First-principles data

compound & case & theory & remark & rms width of the whole ESR spectrum from In, Ga and H hyperfine coupling [mT] & standard deviation σ of the entire In, Ga and H hyperfine pattern in ESR after removing the nucleus with the largest contribution [mT] & PR_spin (fraction of cell, ≈170 atoms) \\
\hline
InGaZnO₄ (amorphous) & O vacancy (charge +1; the missing O was bonded to 3 In and 1 Zn; nearest metals Zn at 1.8 Å, In at 2.2 Å, In at 2.4 Å, In at 2.5 Å and Zn at 3.0 Å) & HSE06 on r²SCAN geometries & not checked against measurements; a learned potential made the glass; this form is never the stable one in HSE06 & 79.0 & 14.7 & 0.059 \\